## HfZrTi2S8, Sn on the Ti site in a sheet, 1 in 6
optB88-vdW results
ionization potential: 6.48 eV

## Ga4N3As (space group Pm, #6), neutral As vacancy (site 1 of 2), 32-atom cell
r²SCAN results
avg. 1NN radial relaxation around the defect (+ outward, − inward): -0.360 Å
largest displacement of a host atom: 0.784 Å

## Zr2Nb2Fe4As3P (space group Pm)
GGA-PBEsol results
mean atomic volume: 13.9 A^3/atom

## Rb2AgCoCl6(10-10) surface (space group P-3m1, #164), 5.9 Å film
GGA-PBEsol results
CBM depth below vacuum: 3.96 eV

## HfPdGe (space group P31m, #157)
optPBE-vdW results
DOS within ~0.4 eV of EF: 0.394 states/eV per atom

## TaNb2W2Mo (space group Amm2), neutral Mo vacancy, 24-atom cell, from the pure elements
GGA-PBEsol results
defect formation enthalpy ΔHf: 3.79 eV

## Sr2HgAsSb(100) surface (space group Cmc21, #36), 4.6 Å film
TASK results
CBM depth below vacuum: 2.12 eV

## Rb2VF2Cl4 (space group C2/m), (110) surface, 11.2 Å film
LDA+U results
remark: doubtful: it includes the strain energy of another functional's geometry
surface formation energy: 0.13 J m-2

## RbSrCl3 (space group P4/mbm, #127)
TPSS results
mean atomic volume: 35.4 A^3/atom

## WRuGe2(110) surface (space group Fm-3m, #225), 4.3 Å film
HSEsol+SOC results
theoretical energy band gap: 0.00 eV

## TiPt2Se3Te3 (space group P3m1), neutral Ti-on-Te antisite (site 3 of 3), 36-atom cell
r2SCAN+D3(BJ) results
avg. 1NN radial relaxation around the defect (+ outward, − inward): -0.091 Å
largest displacement of a host atom: 0.156 Å

## BaPdCuGa2(110) surface (space group P4/nmm, #129), 6.5 Å film
HSE results
theoretical energy band gap: 0.00 eV

## Sr3GeO(100) surface (space group Pnma, #62), 7.1 Å film
r²SCAN results
CBM depth below vacuum: 1.77 eV

## Zr3Co3Zn2Hg (space group Amm2, #38)
GGA-PBEsol results
formation energy from the elements: -0.30 eV atom⁻¹

## Ti3Sb (space group I4/mmm, #139), neutral interstitial O, 36-atom cell
r²SCAN results
largest displacement of a host atom: 0.280 Å

## Na4H8InBO8Cl2 (space group P-4m2)
PBE0 results
theoretical energy band gap: 6.21 eV

## Zr2VC (space group P63/mmc, #194)
HISS results
total magnetic moment per atom: 0.34 Bohr magnetons per atom

## Ti2Mo2Ru(110) surface (space group I4/mmm, #139), 4.4 Å film
GGA-PBEsol results
surface formation energy: 2.75 J m-2

## ZnMoN2 (space group P63mc), neutral Mo vacancy, 32-atom cell, from the pure elements
optB88-vdW results
remark: doubtful: it includes the strain energy of another functional's geometry
defect formation enthalpy ΔHf: 6.75 eV

## gamma-MoC (space group P-6m2)
r²SCAN results
DOS within ~0.4 eV of EF: 0.215 states/eV per atom

## Ti6CoGa2 (space group P-62m), neutral Ti vacancy (13-fold site), 27-atom cell, from the pure elements
HSE results
remark: doubtful: it includes the strain energy of another functional's geometry
defect formation enthalpy ΔHf: 2.53 eV

## YFe4As2(100) surface (space group P42/mnm, #136), 7.1 Å film
HISS results
remark: doubtful: it includes the strain energy of another functional's geometry
surface formation energy: 1.45 J m-2

## MgZrCo (space group Cmcm, #63), neutral Mg-on-Co antisite, 36-atom cell
GGA-PBEsol results
DOS within ~0.4 eV of EF: 0.740 states/eV per atom

## HfRuNiZn (space group Pmmm, #47), Co on the Ni site, 1 in 8
HSE results
DOS within ~0.4 eV of EF: 0.181 states/eV per atom